Formula; Symmetry; System; Functional; Remark; Formation energy E_f [eV]; lab value
Ag; Fm-3m; neutral Ag vacancy, 27-atom cell, from the pure elements; PET-OMAD-S (machine-learned potential); -; 1.0; Ag (Fm-3m): vacancy formation energy 1.1 eV (average of experimental values)
K4Li2AsP; Amm2; neutral K vacancy (site 2 of 2), under -3% of biaxial strain in the (001) plane (on the ordered crystal's own axes), 32-atom cell, from the pure elements; PET-OMat-S (machine-learned potential); -; 0.7; -
ordered Hf0.5Zr0.5; #187; neutral Hf_Zr defect, Zr-rich environment, 36 atoms per supercell; DFT (PBEsol); -; 0.0; -
LaFe4P12; #204; neutral V_P defect, 34-atom supercell, referenced to the pure elements; DFT (r2SCAN); doubtful: it includes the strain energy of another functional's geometry; 3.0; -
Nb2CO; #166; neutral V_C defect, 28-atom supercell, referenced to the pure elements; DFT (PBEsol); -; 0.9; -
GeSi5; #164; neutral Cu_i defect, Ge-rich environment, 48 atoms per supercell; DFT-LDA; doubtful: it includes the strain energy of another functional's geometry; 1.5; -
Ge3C; #186; neutral Cu_i defect, Ge-rich environment, 32 atoms per supercell; PET-MAD-S 1.6 (machine-learned potential); -; 2.0; -
SnPtS2Se2; #164; neutral V_S defect, 24-atom supercell, referenced to the pure elements; PBE+D3(BJ); -; 1.8; -
HfTiS2Se2; #10; neutral V_Ti defect, 24-atom supercell, referenced to the pure elements; PBE+D3(BJ); -; 6.6; -
TiMoS2Se2; #156; neutral Mo_Ti defect, 24-atom supercell, referenced to the pure elements; DFT (r2SCAN); doubtful: it includes the strain energy of another functional's geometry; 1.9; -
SiS2-type BeBr2; -; neutral Br_i defect, Be-rich environment, 30 atoms per supercell; DFT (r2SCAN); doubtful: it includes the strain energy of another functional's geometry; 3.4; -
Ge3SSeTe; #156; neutral Te_Se defect, 24-atom supercell, referenced to the pure elements; LAK; doubtful: it includes the strain energy of another functional's geometry; 0.8; -
ordered Sn0.75Ge0.25O2; #65; neutral H_i defect, 24-atom supercell, referenced to the pure elements; DFT (PBEsol); -; 0.5; -
Bi3Sb3Se4Te5; P1; neutral Se interstitial, 30-atom cell, from the pure elements; PBE+D3; doubtful: it includes the strain energy of another functional's geometry; 0.8; -
Mo4SSe3Te4; #156; neutral Te_Se defect (site 2 of 3), 48-atom supercell, referenced to the pure elements; r2SCAN+rVV10; -; 0.6; -
ZrVSe4; Pc; neutral V interstitial, 24-atom cell, from the pure elements; PET-OMat-S (machine-learned potential); -; -0.8; -
rock-salt NaCl; Fm-3m; neutral Cu interstitial, 32-atom cell, Na-rich; DFT (PBE); -; 4.3; -
GeSi2; P-3m1; neutral F interstitial, 24-atom cell, Si-rich; SevenNet-0 (machine-learned potential); -; -1.8; -
Ti3Sn; #221; neutral Ti_Sn defect, Sn-rich environment, 32 atoms per supercell; DFT (PBE); doubtful: it includes the strain energy of another functional's geometry; 1.1; -
AuCu3-type YIn3; -; neutral V_Y defect, In-rich environment, 32 atoms per supercell; AM05; doubtful: it includes the strain energy of another functional's geometry; 0.6; -
Th2SiGeO8; #119; neutral V_Si defect, 48-atom supercell, referenced to the pure elements; r2SCAN+D3(BJ); -; 16.4; -
CoCuAl2; #123; neutral V_Cu defect, 32-atom supercell, referenced to the pure elements; PET-OMat-S (machine-learned potential); -; 0.6; -
ordered Ga0.5Al0.5Sb; #6; neutral Li_i defect, 24-atom supercell, referenced to the pure elements; DFT (PBEsol); -; -0.1; -
SiGe3S8; C2; neutral S vacancy (site 1 of 4), 24-atom cell, from the pure elements; r2SCAN+rVV10; doubtful: it includes the strain energy of another functional's geometry; 1.9; -
ordered Sc0.75Al0.25N; #47; neutral Sc_Al defect, biaxial ε_∥ = +0.75% in (100) ({110} in cubic indices), 32 atoms/cell, μ_i from the pure elements; PET-OMAD-S (machine-learned potential); -; -2.0; -
ordered In0.5Ga0.5Sb; #1; neutral Ga_Sb defect (next to 3 Ga and 1 In), 36-atom supercell, referenced to the pure elements; SevenNet-0 (machine-learned potential); -; 0.7; -
ScAg2Al; #225; neutral V_Al defect, 32-atom supercell, referenced to the pure elements; DFT (PBE); doubtful: it includes the strain energy of another functional's geometry; 2.0; -
Mg2GaAl3O8; #12; neutral V_O defect (next to 2 Al, 1 Ga and 1 Mg), 28-atom supercell, referenced to the pure elements; DFT (PBE); -; 5.9; -
ordered Sn2.25Si0.75O4; #21; neutral V_Sn defect (site 2 of 3), 28-atom supercell, referenced to the pure elements; DFT (PBEsol); -; 3.1; -
YCoGa5; #123; neutral Co_Ga defect (12-fold site), 28-atom supercell, referenced to the pure elements; PET-OMat-S (machine-learned potential); -; 0.5; -
Ge4SSe2Te; Pm; neutral Ge-on-Te antisite, 32-atom cell, from the pure elements; DFT-LDA; doubtful: it includes the strain energy of another functional's geometry; 1.6; -
Bi3SbSe2Te4; -; neutral Te vacancy (next to 1 Bi and 2 Sb) in a sheet, 20-atom cell, from the pure elements; SevenNet-0+D3(BJ) (machine-learned potential); -; 1.0; -